DFT results

When the (11-20) surface of IrCo2NiGa4 (R-3m) (8.2 Å film) is calculated with HSE (remark: doubtful: the cells may be in different spin or electronic states, so their differences needn't come from the stated change), the magnetization M is 0.36 μB per atom.

We ran HSE on Ti₅Al (No. 65) and found that its formation energy from the elements is -0.14 eV/atom.

When SrCa₂Zn₂Si₂ (No. 166) is calculated with MACE-MPA-0 (machine-learned potential), the G_VRH is 24.21 GPa, the Hill-averaged Young's modulus is 59.67 GPa, the elastic constant C11 is 95.82 GPa, the elastic constant C12 is 20.34 GPa, the elastic constant C13 is 16.37 GPa and the elastic constant C33 is 51.62 GPa.

When K substituting for Ba (site 1 of 2) in Ba3ScIr2O9 (P-3m1) (1 in 6) is calculated with r²SCAN, the density of electronic states g(E) within roughly 0.4 eV on either side of the Fermi level is 0.585 states/eV per atom, the spin polarization ratio near the Fermi energy is 0.18 %, the total spin moment per cell is 0.144 μB and the max. atomic spin moment m_s is 0.024 μB.

When a neutral vacancy on the S sublattice (6-fold site) in K₂TiS₃ (No. 15) (vs. pure elements, 24 atoms/cell) is calculated with HSE (remark: doubtful: it includes the strain energy of another functional's geometry), the energy of formation is 2.82 eV.

When TiPtS₃O (No. 8) is calculated with PBEsol+DMFT, the theoretical band gap is 0.00 eV.

We ran r²SCAN on a neutral Se vacancy (site 3 of 3) in Sn2GeSe3 (P3m1) (24-atom cell, from the pure elements) (remark: doubtful: it includes the strain energy of another functional's geometry) and found that its energy of formation is 1.96 eV.

When Ba substituting for Sr in CrB-type SrGe (Cmcm) (1 in 16) is calculated with SevenNet-0 (machine-learned potential), the energy of substitution is 0.01 eV.

We ran SG4 on Cl substituting for Se (site 2 of 4) in HfSnS2Se2 (P3m1) (1 in 16) (remark: doubtful: it includes the strain energy of another functional's geometry) and found that its energy of substitution is -0.58 eV.

We ran PET-OMat-S (machine-learned potential) on Ga₃AlN₂As₂ (No. 1) and found that its V/N is 17.0 Å³/atom.

We ran r2SCAN+SOC on InAl₂AsSb₂ (010) (No. 44) (film thickness 12.9 Å) (remark: doubtful: it includes the strain energy of another functional's geometry) and found that its γ_surf is 0.62 J m⁻².

We ran r²SCAN on Li₆P₂Te₇Se (No. 6) (remark: doubtful) and found that its orientationally averaged electronic relative permittivity ε_r,∞ is 5.921 and its orientationally averaged refractive index in the long-wavelength limit is 2.433.

When Ru2CoAl3 (I4/mmm) is calculated with mBEEF, the density of electronic states g(E) within roughly 0.4 eV on either side of the Fermi level is 0.561 states/eV per atom.

We ran r²SCAN on Zn₃Cd₅S₈ (No. 6) and found that its formation energy from the elements is -0.85 eV/atom.

We ran r2SCAN+rVV10 on Nb2Ni (I4/mcm) and found that its density of electronic states g(E) within roughly 0.4 eV on either side of the Fermi level is 0.988 states/eV per atom.

When CdHg₃S₂TeSe (No. 44) is calculated with r²SCAN, the V/N is 29.1 Å³/atom.